DFT results

Si–Cl bond cleavage by F⁻ in Si(SiH3)3–Cl (a cluster model of halogen-etched silicon) in aqueous solution, 4 further explicit waters, etchant at 1 mol/L, associative path / PBE0-D3(BJ)/SMD//B3LYP-D4 (remark: this method missed its lab check) / Gibbs energy of the reactant complex relative to the separated reactants (25 °C): 31.0 kJ/mol / Gibbs energy of the intermediate relative to the separated reactants (adduct, 25 °C): -16.4 kJ/mol / Gibbs energy of the product complex relative to the separated reactants (25 °C): -25.8 kJ/mol
the aqueous cleavage of the Si-O bond of SiF2-O in the ring SiF2O(SiH2O) (a cluster model of strained SiO2) by HF2⁻, 3 further explicit waters, etchant at 1 mol/L, associative path / LC-ωPBE-D3(BJ)/SMD//B3LYP-D4 (remark: this method missed its lab check) / Gibbs energy of the reactant complex relative to the separated reactants (25 °C): 29.9 kJ/mol / Gibbs energy of the first intermediate relative to the separated reactants (adduct, 25 °C): -38.5 kJ/mol / Gibbs energy of the second transition state relative to the separated reactants (2 H transfers, 25 °C): -36.5 kJ/mol / Gibbs energy of the second intermediate relative to the separated reactants (adduct, 25 °C): -52.3 kJ/mol / Gibbs energy of the third transition state relative to the separated reactants (Si-F forms, Si-O breaks and 4 H transfers, 25 °C): -15.7 kJ/mol / Gibbs energy of the product complex relative to the separated reactants (25 °C): -135.2 kJ/mol
the aqueous cleavage of the Si-C bond of Si(OH)3-CH2OH (a cluster model of a low-k film, as made or after a plasma) by HF, 3 further explicit waters, etchant at 1 mol/L, associative path / ωB97M-V/C-PCM//B3LYP-D4 (remark: this method missed its lab check) / Gibbs energy of the reactant complex relative to the separated reactants (25 °C): 25.6 kJ/mol / Gibbs energy of the first transition state relative to the separated reactants (Si-F forms and 3 H transfers, 25 °C): 72.5 kJ/mol / Gibbs energy of the intermediate relative to the separated reactants (adduct, 25 °C): 15.3 kJ/mol / Gibbs energy of the second transition state relative to the separated reactants (Si-C breaks and 4 H transfers, 25 °C): 156.2 kJ/mol / Gibbs energy of the product complex relative to the separated reactants (25 °C): -120.9 kJ/mol
F⁻-promoted hydrolytic rupture of the silicon–silicon bond in a Si(OH)3-SiH3 cluster representing silicon in aqueous medium, 3 further explicit waters, etchant at 1 mol/L, associative path / r2SCAN-D4/SMD//B3LYP-D4 (remark: this method missed its lab check) / Gibbs energy of the reactant complex relative to the separated reactants (25 °C): 0.4 kJ/mol / Gibbs energy of the first transition state relative to the separated reactants (Si-O forms, 25 °C): 56.0 kJ/mol / Gibbs energy of the first intermediate relative to the separated reactants (adduct, 25 °C): 52.5 kJ/mol / Gibbs energy of the second transition state relative to the separated reactants (Si-Si breaks and H transfer, 25 °C): 68.4 kJ/mol / Gibbs energy of the second intermediate relative to the separated reactants (with the bond broken and a new group on the center, 25 °C): 28.7 kJ/mol / Gibbs energy of the third transition state relative to the separated reactants (3 H transfers, 25 °C): 19.1 kJ/mol